gas-phase dissociative ionization e⁻ + ZnMe(SMe) → ZnMe⁺ + SMe + 2 e⁻ | PBE0-D3(BJ)//ωB97X-D3(BJ) (remark: not checked against measurements) | reaction threshold energy from thermochemistry at 0 K 10.61 eV
dissociative electron attachment to gas-phase In(OAc) giving OAc⁻ and In | r2SCAN-D4//ωB97X-D3(BJ) (remark: not checked against measurements) | reaction threshold energy from thermochemistry at 0 K 1.23 eV
the gas-phase dissociative ionization e⁻ + GaH3(py) → GaH2(py) + H⁺ + 2 e⁻, py: pyridine | r2SCAN-D4//ωB97X-D3(BJ) (remark: not checked against measurements) | reaction threshold energy from thermochemistry at 0 K 16.82 eV
the gas-phase ion-pair formation e⁻ + ScCl3(PH3) → ScCl3⁻ + PH3⁺ + e⁻ | ωB97M-V//ωB97X-D3(BJ) (remark: not checked against measurements) | reaction threshold energy from thermochemistry at 0 K 8.79 eV
gas-phase reaction e + ZnH → Zn⁺ + H + 2e | CCSD(T)//ωB97X-D3(BJ) (remark: not checked against measurements) | reaction threshold energy from thermochemistry at 0 K 10.22 eV
dissociative attachment of a free electron to BaCl$_2$ (gas phase, products BaCl⁻ and Cl) | B2GP-PLYP-D3(BJ)//ωB97X-D3(BJ) (remark: not checked against measurements) | reaction threshold energy from thermochemistry at 0 K 3.91 eV
the gas-phase dissociative ionization e⁻ + Al(NEtMe)3 → Al(NEtMe)2⁺ + NEtMe + 2 e⁻ | ωB97M-V//ωB97X-D3(BJ) (remark: not checked against measurements) | reaction threshold energy from thermochemistry at 0 K 9.53 eV
the gas-phase dissociative electron attachment e⁻ + YCl3 → YCl2⁻ + Cl | r2SCAN-D4//ωB97X-D3(BJ) (remark: not checked against measurements) | reaction threshold energy from thermochemistry at 0 K 4.13 eV
gas-phase EI fragmentation pathway TiCl$_2$(NH$_2$) + e⁻ → TiCl(NH$_2$) + Cl⁺ + 2e⁻ | CCSD(T)//ωB97X-D3(BJ) (remark: not checked against measurements) | reaction threshold energy from thermochemistry at 0 K 17.85 eV
e + MnI(CO)₂ → I + Mn(CO)₂+ + 2e (dissociative ionization, gas phase) | ωB97M-V//ωB97X-D3(BJ) (remark: not checked against measurements) | reaction threshold energy from thermochemistry at 0 K 9.39 eV
gas-phase dissociative electron attachment e⁻ + GaMe2I → GaMeI + CH3⁻ | CCSD(T)//ωB97X-D3(BJ) (remark: not checked against measurements) | reaction threshold energy from thermochemistry at 0 K 3.11 eV
gas-phase dissociative ionization e⁻ + Mo(O)MeCl → MoMeCl⁺ + O + 2 e⁻ | B2GP-PLYP-D3(BJ)//ωB97X-D3(BJ) (remark: not checked against measurements) | reaction threshold energy from thermochemistry at 0 K 14.89 eV
gas-phase ion-pair formation e⁻ + Ge(OH)(acac) → Ge(acac)⁺ + OH⁻ + e⁻, acac: acetylacetonato | ωB97M-V//ωB97X-D3(BJ) (remark: not checked against measurements) | reaction threshold energy from thermochemistry at 0 K 8.12 eV
reaction CoHCl$_2$(g) + e⁻ → CoHCl⁺(g, rearranged) + Cl⁻(g) + e⁻ | PBE0-D3(BJ)//ωB97X-D3(BJ) (remark: not checked against measurements) | reaction threshold energy from thermochemistry at 0 K 7.82 eV
reaction MoH$_2$Cl(g) + e⁻ → MoHCl⁺(g, rearranged) + H⁻(g) + e⁻ | B2GP-PLYP-D3(BJ)//ωB97X-D3(BJ) (remark: not checked against measurements) | reaction threshold energy from thermochemistry at 0 K 9.98 eV
gas-phase dissociative ionization e⁻ + FeCp(OH) → FeCp⁺ + OH + 2 e⁻ | r2SCAN-D4//ωB97X-D3(BJ) (remark: not checked against measurements) | reaction threshold energy from thermochemistry at 0 K 11.12 eV
gas-phase ion-pair dissociation e⁻ + RuO$_2$F$_2$ → RuOF$_2$⁺ + O⁻ + e⁻ | B2GP-PLYP-D3(BJ)//ωB97X-D3(BJ) (remark: not checked against measurements; a ground state's spin is unsure) | reaction threshold energy from thermochemistry at 0 K 13.44 eV
gas-phase dissociative electron attachment e⁻ + CuEt → Cu + C2H5⁻ | PBE0-D3(BJ)//ωB97X-D3(BJ) (remark: not checked against measurements) | reaction threshold energy from thermochemistry at 0 K 2.44 eV
gas-phase dissociative electron attachment e⁻ + MoO2(NEtMe) → MoO(NEtMe)⁻ + O | r2SCAN-D4//ωB97X-D3(BJ) (remark: not checked against measurements) | reaction threshold energy from thermochemistry at 0 K 6.21 eV
dissociation of an isolated SiHBr$_3$ molecule into SiBr$_3$ and H⁻ upon capture of a free electron | r2SCAN-D4//ωB97X-D3(BJ) (remark: not checked against measurements) | reaction threshold energy from thermochemistry at 0 K 2.83 eV
electron-attachment-induced CO loss from gas-phase Rh(SiH$_3$)(CO)$_2$ giving Rh(SiH$_3$)(CO)⁻ | r2SCAN-D4//ωB97X-D3(BJ) (remark: not checked against measurements) | reaction threshold energy from thermochemistry at 0 K 0.44 eV
electron-attachment-induced N$_2$ loss from gas-phase CuCl(N$_2$) giving CuCl⁻ | ωB97M-V//ωB97X-D3(BJ) (remark: not checked against measurements) | reaction threshold energy from thermochemistry at 0 K -0.33 eV
gas-phase EI fragmentation pathway MoCl$_3$Br$_2$ + e⁻ → MoCl$_3$Br + Br⁺ + 2e⁻ | B2GP-PLYP-D3(BJ)//ωB97X-D3(BJ) (remark: not checked against measurements) | reaction threshold energy from thermochemistry at 0 K 13.19 eV
the gas-phase dissociative electron attachment e⁻ + CH2FCN → CH2CN + F⁻, parent molecule: fluoroacetonitrile | r2SCAN-D4//ωB97X-D3(BJ) (remark: not checked against measurements) | reaction threshold energy from thermochemistry at 0 K 0.65 eV
the gas-phase ion-pair formation e⁻ + Rh(CO)2 → Rh(CO)⁻ + CO⁺ + e⁻ | ωB97M-V//ωB97X-D3(BJ) (remark: not checked against measurements; unsure, as CCSD(T) disagrees) | reaction threshold energy from thermochemistry at 0 K 14.60 eV
polar dissociation of an isolated Ni(C$_2$H$_4$)(CO)$_3$ molecule to Ni(C$_2$H$_4$)(CO)$_2$⁻ and CO⁺ by electron impact | B2GP-PLYP-D3(BJ)//ωB97X-D3(BJ) (remark: not checked against measurements) | reaction threshold energy from thermochemistry at 0 K 15.17 eV
gas-phase electron-impact dissociative ionization SO$_2$I$_2$ + e⁻ → SOI$_2$⁺ (rearranged) + O + 2e⁻ | PBE0-D3(BJ)//ωB97X-D3(BJ) (remark: not checked against measurements) | reaction threshold energy from thermochemistry at 0 K 13.14 eV
dissociation of an isolated SiH$_3$(NiPr$_2$) molecule into SiH$_2$(NiPr$_2$) and H⁻ upon capture of a free electron | B2GP-PLYP-D3(BJ)//ωB97X-D3(BJ) (remark: not checked against measurements) | reaction threshold energy from thermochemistry at 0 K 3.17 eV
gas-phase dissociative ionization e⁻ + SnH2(iPr) → SnH2 + iPr⁺ + 2 e⁻ | B2GP-PLYP-D3(BJ)//ωB97X-D3(BJ) (remark: not checked against measurements) | reaction threshold energy from thermochemistry at 0 K 8.73 eV
gas-phase reaction e + AuH → Au⁺ + H + 2e | r2SCAN-D4//ωB97X-D3(BJ) (remark: not checked against measurements) | reaction threshold energy from thermochemistry at 0 K 12.82 eV
gas-phase dissociative electron attachment e⁻ + MoO2Cl(OtBu) → MoOCl(OtBu) + O⁻ | B2GP-PLYP-D3(BJ)//ωB97X-D3(BJ) (remark: not checked against measurements) | reaction threshold energy from thermochemistry at 0 K 5.30 eV
gas-phase ion-pair formation e⁻ + Sb(OEt) → Sb⁻ + OEt⁺ (rearranged) + e⁻ | r2SCAN-D4//ωB97X-D3(BJ) (remark: not checked against measurements) | reaction threshold energy from thermochemistry at 0 K 7.74 eV